Calculated properties

Calculations on double perovskite LuLiCs₂Cl₆ with r2SCAN0 yield a magnetic moment of 0.00 μB per atom.